compound, space group, case, functional, remark, result
P-4m2 Si3Ge doped with 1.5×10²¹ cm⁻³ In (4.17% of the Si sites), -, "ordered alloy, periodic array of neutral dopants, site beside 2 Si and 2 Ge, at the undoped r2SCAN lattice, site symmetry mm2, no spin-orbit coupling", HSE06 on r2SCAN geometries, "this method missed its lab check; another form is close in energy, and other methods may prefer it", optical effective mass (undoped host with as many holes in rigid bands) 0.375 m_e; unscreened plasma energy (undoped host with as many holes in rigid bands) 2.36 eV
gas-phase ligand-exchange TS for Co(CH2CHCH2)(CO)3 + SiH2Cl2 → CoCl(CO)3 + SiH2ClCH2CHCH2, -, triplet pathway, ωB97X-D3(BJ), -, Co-C distance (breaking bond) 2.16 Å; Co-C Mayer bond order (breaking bond) 0.72; Si-Cl distance (breaking bond) 2.09 Å; Si-Cl Mayer bond order (breaking bond) 1.01; Co-Cl distance (forming bond) 2.82 Å; Co-Cl Mayer bond order (forming bond) 0.18
H-Si(111) surface with each top Si atom singly terminated, -, "etch step (*Si)SiI3 → *SiI + SiI2(g) (SiI2 leaving), cell area 1.15 nm²", HSE06-D3(BJ)//r2SCAN+rVV10 with a ωB97M-V cluster correction, r2SCAN+rVV10 missed its lab check on desorption, reaction energy (to the separated products) 1.59 eV
clean (111) facet of Cu, -, "reaction [C4H9S]* + Ru(dmbd)(CO)3 → [C4H9S]Ru(dmbd)(CO)2* + CO (Ru(dmbd)(CO)3 = tricarbonyl(2,3-dimethylbutadiene)ruthenium) at a full inhibitor layer of butanethiol (bound by BuSH → C4H9S* + ½ H2; 6.1 per nm²), surface cell area 1.48 nm², p = 10 Pa", transition-state theory on rev-vdW-DF2//r2SCAN+rVV10, "not checked against measurements; from a constrained structure, not a true saddle; with estimated vibrations", log10 of the rate constant of the reaction from the adsorbed state in s⁻¹ (250 °C) -63.8
aqueous cleavage of the Ga-O bond of [Ga(OH)3-OSi(OH)3]⁻ (a cluster model of a silicate of Ga) by F⁻, -, "3 additional explicit H₂O, etchant at 1 mol L⁻¹, path starting with binding of the new group at the metal center", r2SCAN-D4/SMD//B3LYP-D4, "this method missed its lab check; continuum solvation is poor at so high a charge; includes the metal's uptake of water; the metal may hold too few waters; forms with a further bridge, which can be much lower, were left out", "Gibbs energy of the reactant complex relative to the separated reactants (25 °C) 8.1 kJ/mol; Gibbs energy of the first transition state relative to the separated reactants (Ga-F forms, 25 °C) 22.4 kJ/mol; Gibbs energy of the intermediate relative to the separated reactants (with the bond whole and a new group other than water on the metal, 25 °C) 20.3 kJ/mol; Gibbs energy of the second transition state relative to the separated reactants (Ga-O breaks, 25 °C) 48.1 kJ/mol; Gibbs energy of the product complex relative to the separated reactants (25 °C) 35.2 kJ/mol"
V_O near the a-Al2O3/a-SiO2 interface, -, "2.6 Å into a-Al2O3 from interface 1, 3 Al neighbors (EF = E_VBM of a-Al2O3, μ set by O2 molecules)", HSE06, one site in one model; not converged with the cell's size; not checked against measurements, formation energy (charge -2) 16.71 eV
hydroxylated (0001) surface of α-Al2O3 (15.3 bridging OH per nm²) after OH-to-Br exchange of 0.7 per nm², -, "reaction OH(surface) + 1/2 Br2(g) → Br(surface) + 1/2 O2(g) + 1/2 H2(g), 1.37 nm² supercell", RPBE//r2SCAN+rVV10, not checked against measurements, mean reaction energy (from zero up to this coverage) 2.19 eV
"a-SiOₓ (x = 1.75, Si40O70 model)", -, "reaction Si-O + H2O → Si-OH + H-O of one molecule with one Si-O bond, product of attack on a representative 1.63 Å Si–O bond, attacked Si initially coordinated by 4 O, leaving O by 2 Si at 139° to that bond", r2SCAN+rVV10, the glass is a bond-switching model; other bonds change too, Bader charge of the attacked Si 3.26 e; Bader charge of the leaving O -1.43 e; Bader charge of the molecule's O -1.52 e; Bader charge of the transferred H 0.64 e
HfMo2, No. 194, crystal structure from r2SCAN, HSE06, -, ballistic conductance per area (across the (0001) plane) 0.390 ×10¹⁵ S/m²; ballistic conductance per area (across the (10-10) plane) 0.454 ×10¹⁵ S/m²; ballistic conductance per area (across the (11-20) plane) 0.457 ×10¹⁵ S/m²; ballistic conductance per area (across the (10-11) plane) 0.461 ×10¹⁵ S/m²
molybdenite (MoS2), No. 194, "Ca substituting for Mo (CaMo), using elemental reference phases for the atomic chemical potentials", rev-vdW-DF2 with HSE06 band edges, not checked against measurements, formation energy with Fermi level in mid gap 2.21 eV; most stable charge with Fermi level in mid gap -2 e
adsorbate-free Si(001)-(2×1), -, "reaction Si2H6(g) → Si2H5* + H* (dissociative adsorption; Si2H5 goes to the Sb atom and H to the Si atom) at the two atoms of one dimer (bare Si and bare Sb), 2.36 nm² supercell", r2SCAN+rVV10, the saddle covers only part of the step, Si-Sb distance at the transition state (a bond that the reaction forms) 3.97 Å; H-Si distance at the transition state (a bond that the reaction forms) 1.96 Å; Si-H distance at the transition state (a bond that the reaction breaks) 1.61 Å; lower bound on the transition state's imaginary frequency 227 cm-1
Mo(CH3)Cl3(a) → MoCl3(a) + CH3(a) on the molybdenum (111) surface, -, -, rev-vdW-DF2, this method puts whole depositions too far uphill, reaction energy (each species adsorbed separately) -0.58 eV
β-Si3N4, -, "Fe interstitial (Fe(i)), charge +2, spin 2, about Ci symmetry, nucleus: N with 3 Si at 1.76 to 1.78 Å and 1 Fe at 2.38 Å, 2.38 Å from the atom with the most spin, mean of 6 alike", PBEsol on HSE06 geometries, -, isotropic ¹⁴N hyperfine coupling a 2.72 MHz; axial ¹⁴N hyperfine coupling b (A∥ = a + 2b) 0.95 MHz; quadrupole coupling eQVzz/h of ¹⁴N -0.96 MHz; net spin on the atom (in its Voronoi cell) 0.053 electrons
"hydroxylated rutile SnO2(110), with 4.7 terminal OH and 4.7 bridging OH per nm²", -, -, r2SCAN ΔSCF on r2SCAN+rVV10 geometries, "its lab check passed, but had no case like this; its calibration, in a metal, may not carry over", "core-level Sn 3d5/2 binding energy (interior line, about 7 Å deep, from the vacuum level, calibrated to one measured line) 492.10 eV"
alpha-quartz SiO2, No. 154, "Ge substituting for Si next to B substituting for Si (GeSi–BSi), defect charge 0, electron spin 1/2, point symmetry ~C1", DD-PBE0 on HSE06 geometries, -, net spin on all the B atoms 0.00 electrons; net spin on all the Ge atoms -0.01 electrons; net spin on all the O atoms 1.01 electrons; net spin on all the Si atoms 0.00 electrons
Pb, No. 225, "close-packed B-type step (triangular microfacet) on the (111) surface, no reconstruction, monolayer-high, from the (332) vicinal surface with 16.1 Å wide terraces", RPBE on rescaled PBEsol geometries, "rough, as it depends on the slab's thickness; such dipoles came out smaller than the few measured ones", step dipole moment per period (positive if it lowers the work function) 0.004 D
AlN(10-10) (clean surface), -, "F atom (bonded to Al of the surface) of reacted HF (split into F (on Al) and H (on N)), adsorbed at a surface density of 1.08 × 10¹⁴ per cm²", r2SCAN ΔSCF on r2SCAN+rVV10 geometries, not checked against measurements; other products may be lower, core-level F 1s binding-energy shift (relative to F bonded to H in gaseous HF) -5.06 eV; initial-state part of the F 1s shift (relative to F bonded to H in gaseous HF) -2.15 eV; final-state (screening) part of the F 1s shift (relative to F bonded to H in gaseous HF) -2.91 eV
Mo(CO)3(N2) + CO dissociation channel of the isolated Mo(CO)4(N2) molecule, -, -, B2GP-PLYP-D3(BJ)//ωB97X-D3(BJ), not checked against measurements, bond dissociation energy at 0 K 1.65 eV
CoSi2, No. 225, "fluorite phase, (111)[-1-12] shear deformation with the remaining strain components free to relax", r2SCAN, past the first instability in r2SCAN, "shortest Si-Si distance (among the unstrained crystal's neighbours, at the highest stress) 2.47 Å; longest Si-Si distance (among the unstrained crystal's neighbours, at the highest stress) 3.74 Å; shortest Co-Si distance (among the unstrained crystal's neighbours, at the highest stress) 2.28 Å; longest Co-Si distance (among the unstrained crystal's neighbours, at the highest stress) 2.52 Å"
reaction CH3Cl* → CH3* + Cl* on Si-terminated ZrSi2(021) (axes c < a < b), -, -, r2SCAN+rVV10//rev-vdW-DF2, not checked against measurements, reaction energy (each species adsorbed separately) -2.68 eV
HfO2, No. 29, "oxygen–hafnium divacancy (VO–VHf), defect charge -1, S = 1/2, O position (3 × Hf, d_avg = 2.10 Å), ~C1 point symmetry", PBEsol on HSE06 geometries, this charge is never the stable one; the electron may be partly the host's own, net spin on all the Hf atoms -0.02 electrons; net spin on all the O atoms 1.02 electrons
a-InGaZnO (In:Ga:Zn = 1:3:2), -, "12 In atoms, pristine structure from quench run 5", r2SCAN, "such values missed their lab check, which had only other elements; a learned potential made the glass", mean size of the quadrupole coupling C_Q of ¹¹⁵In (over all) 196 MHz; mean size of the quadrupole coupling C_Q of ¹¹⁵In (over the 7 bonded to 5 O) 215 MHz; mean size of the quadrupole coupling C_Q of ¹¹⁵In (over the 5 bonded to 6 O) 168 MHz
the reaction Al(CH3)3* → Al(CH3)2* + CH3* on Al-terminated γ-TiAl(110), -, -, harmonic transition-state theory on RPBE//rev-vdW-DF2, -, "log10 of the forward rate constant in s⁻¹ (200 °C) 11.8; log10 of the forward rate constant in s⁻¹ (300 °C) 11.9; log10 of the forward rate constant in s⁻¹ (400 °C) 11.9; log10 of the backward rate constant in s⁻¹ (300 °C, per site at unit coverages) 9.8; log10 of the reaction probability per collision from the gas (300 °C) -5.2"
layered hexagonal (held flat) AlN with Zn on 8.33% of the cation sites and Si on 8.33% of the cation sites, -, "clamped to the wurtzite phase's (0001) plane at 0% biaxial strain, one quasi-random Al40Zn4Si4N48 cell", r2SCAN, not checked against measurements, lattice constant a 3.105 Å; lattice constant c 4.486 Å